Calculated properties

When a neutral oxygen vacancy defect (site 2 of 3) in Ga2O3 (gallium sesquioxide) [R3m] (Ga-rich limit, 35-atom supercell) is calculated with MACE-MPA-0 (machine-learned potential), the ΔEf is 0.6 eV.

We ran SevenNet-l3i5 (machine-learned potential) on the (100) surface of Ti2VO4 [Fdd2] (9.5 Å film) and found that its surface formation energy is 1.1 J m-2.

When Nb5Se2 [I4/mmm] is calculated with MS-B86bl (remark: doubtful: it includes the strain energy of another functional's geometry), the enthalpy of formation is -0.4 eV per atom.

We ran WC on a neutral H interstitial in LaAu10Ag2 [P-1] (26-atom cell) and found that its D(E) averaged from about 0.4 eV below to about 0.4 eV above EF is 0.301 states/eV per atom.

We ran DFT-r2SCAN on CuPt2SrSi2 [P-3m1] and found that its lattice constant a is 4.159 Å and its unit cell dimension c is 7.281 Å.

When the (101) facet of Ag3Pd4 [I4/mmm] (8.3-Å-thick slab) is calculated with SG4, the E_vac − EF is 4.5 eV.

When the (100) surface of Ca2CuF8 [C2/m] (8.9 Å film) is calculated with GAM, the maximum local spin moment is 0.472 μB.

We ran DFT-PBEsol on a neutral Li-on-Mn antisite in LiCu3MnS4 [P-43m] (36-atom cell, from the pure elements) and found that its ΔEf is -0.3 eV.

When the (100) facet of SnPt2 [I4/mmm] (5.9-Å-thick slab) is calculated with r²SCAN+SOC (remark: doubtful: it includes the strain energy of another functional's geometry), the surface formation energy is 1.5 J m-2.

When hafnium incorporated on the tin sublattice in SnTiSe4 [P-1] (substitution level 1/4) is calculated with rVV10, the ΔE_sub is -2.9 eV.

We ran BEEF-vdW on a (100)-oriented film of TlHBr2 (thickness: approx. 7 Å, indexing: ordered cell, substitution: I for outermost Br) and found that its ionization potential (IP) is 6.0 eV.

We ran DFT-r2SCAN on the (101) facet of Rh4IrNb5 [P4/mmm] (5.6-Å-thick slab) and found that its surface formation energy is 2.6 J m-2.